Simulation summary

CH2CHCHCCCH2 on the Al/Ir-terminated (110) surface of IrAl was studied in RPBE//rev-vdW-DF2 (remark: the same calculation in rev-vdW-DF2 missed its lab check on binding energies), where its harmonic free energy of adsorption at 10 Pa (200 °C) equals -0.21 eV, its harmonic free energy of adsorption at 10 Pa (300 °C) equals 0.12 eV and its harmonic free energy of adsorption at 10 Pa (400 °C) equals 0.45 eV.
Within ωB97M-V//ωB97X-D3(BJ), the reaction TaBr5(g) + SiH2Cl2(g) → Ta(SiHCl2)Br4(g) + HBr(g) is found to have a Eckart tunneling factor at the highest transition state (100 °C) of 1.1, a Eckart tunneling factor at the highest transition state (200 °C) of 1, a Eckart tunneling factor at the highest transition state (300 °C) of 1 and a Eckart tunneling factor at the highest transition state (400 °C) of 1.
The reaction N-H* + GeCl4 → N-GeCl3* + HCl on amorphous Si3N4 with 4.3 NH2 and 4.3 NH per 100 Å² of surface (1.16 nm² cell, gas at 10 Pa) was studied in transition-state theory on r2SCAN+rVV10 (remark: this method missed its lab check on sticking probabilities; its edge-sharing tetrahedra may be unusually reactive; one patch of a glass that a learned potential made; the slab has a lower form), where its log10 of the reaction probability per collision (250 °C) equals -2.2.
An O atom (bonded to 2 In and 1 Ga; 2.69 Å from the defect) at an O vacancy holding two H (charge +2; as one H on metal and a hydroxyl; the missing O was bonded to 2 In and 2 Zn; nearest metals Zn at 1.9 Å, In at 2.2 Å, In at 2.2 Å, Zn at 2.6 Å and Zn at 3.5 Å) in amorphous In-Ga-Zn oxide (In:Ga:Zn = 2:1:1) was studied in HSE06 on r2SCAN geometries (remark: such values missed their lab check; a learned potential made the glass), where its quadrupole coupling C_Q of ¹⁷O equals 5.26 MHz.
Within r2SCAN+rVV10 + harmonic transition-state theory on rescaled rev-vdW-DF2 geometries and vibrations, inward boron diffusion at MoSi2(112) (tetragonal phase, Si-terminated) (1.2 B atoms/nm², from its most stable site up to 2.15 Å deep to that 2.15 to 4.3 Å deep) (remark: not checked against measurements; a lower route may have been missed) is found to have a log10 of the rate constant in s⁻¹ (200 °C) of -4.0, a log10 of the rate constant in s⁻¹ (300 °C) of -1.0 and a log10 of the rate constant in s⁻¹ (400 °C) of 1.1.
Ce-doped o-HfO2 (Pca2₁) at 12.5% of the cation sites, with the dopants layered in successive adjacent cation planes perpendicular to a (stress-free, Hf28Ce4O64 cell, lowest unconstrained path found for polarization reversal in 32 formula units) was studied in HSE06 on r2SCAN+rVV10 geometries (remark: not checked against measurements), where its switching barrier equals 66.3 meV per formula unit.
Within rev-vdW-DF2, the C_Si defect in the topmost plane of the Si-terminated (110) surface of Mo3Si (remark: this method missed its lab check on pure metals) is found to have a substitution energy (C taken from gaseous CH4 minus 2 H2, Si returned to solid Si) of 3.06 eV and a segregation energy (from the like site 3.2 Å deep, negative if this site is favored) of -1.68 eV.
Within PBEsol ΔSCF on r2SCAN+rVV10 geometries, a surface Si atom (bonded to 2 Si and 3 Ti, and to O and C of the adsorbate; level with the adsorbate-free surface's top heavy atom) beside intact adsorbed CoCp(CO)2 on TiSi2(001) (Strukturbericht C54, clean surface) (coverage 0.64 per nm²) (remark: its lab check passed, but had no case like this; the thin slab distorts; the surface is metastable, as it has a lower form; at best metastable, as a reacted form is lower; a bond of the surface opens) is found to have a core-level Si 2p3/2 binding energy (from the Fermi level, calibrated to one measured line) of 100.22 eV and a core-level Si 2p3/2 binding-energy shift (relative to the substrate's own line) of 1.06 eV.
Within a collision-limit estimate on ωB97M-V//PBE0-D3(BJ), the gas-phase reaction BaMe2 → BaMe + Me (remark: not checked against measurements) is found to have a log10 of an upper bound on the high-pressure rate constant in s⁻¹ (200 °C) of -6.7, a log10 of an upper bound on the high-pressure rate constant in s⁻¹ (300 °C) of -2.7 and a log10 of an upper bound on the high-pressure rate constant in s⁻¹ (400 °C) of 0.1.
a free pair of neutral hydrogen and carbon atoms (lowest electronic state found) was studied in scalar-relativistic r2SCAN, where its energy of the next electron configuration found above the lowest (0.15 Å apart) equals 0.99 eV, its energy of the next electron configuration found above the lowest (0.2 Å apart) equals 0.33 eV, its energy of the next electron configuration found above the lowest (0.25 Å apart) equals 0.11 eV, its energy of the next electron configuration found above the lowest (0.3 Å apart) equals 0.08 eV, its energy of the next electron configuration found above the lowest (0.35 Å apart) equals 0.10 eV and its energy of the next electron configuration found above the lowest (0.4 Å apart) equals 0.14 eV.
Within TASK, defect complex V_O + 2 Cl near the heterointerface of an amorphous Al2O3 film on amorphous InGaZnO4 (0.2 Å into the amorphous InGaZnO4 from interface 1) (remark: one site in one model; the glass itself may hold the carrier; the same calculation in HSE06 missed its lab check) is found to have a transition level above valence band of amorphous InGaZnO4 (+2/0) of 0.25 eV.
The reaction [C4H10O2Si]H* + HfCp(NMe2)3 → [C4H10O2Si]Hf(C5H5)(NMe2)2* + HNMe2 (HfCp(NMe2)3 = (cyclopentadienyl)tris(dimethylamido)hafnium) at a full inhibitor layer of butyltrihydroxysilane (bound by Si(nBu)(OH)3 + H* → SiC4H11O2* + H2O; 2.8 per nm²) on amorphous SiO2 with 4.1 OH per nm² (1.45 nm² cell) was studied in optB88-vdW//r2SCAN+rVV10 (remark: not checked against measurements; from a constrained structure, not a true saddle; one patch of a glass that a learned potential made; the slab has a lower form; the true top may be higher), where its transition-state energy (relative to the separated reactants) equals -0.75 eV and its activation barrier (from the adsorbed state) equals 0.58 eV.